First-principles data

We ran r2SCAN+U on Ni5SnO4(BO3)2 [Pnma] and found that its Pugh's ductility index (B/G) is 2.20, its speed of sound (longitudinal) is 7.19 km/s, its shear wave velocity is 3.83 km/s, its average sound velocity is 4.28 km/s, its ΘD is 596 K and its minimum lattice contribution to the thermal conductivity is 1.8 W/(m·K).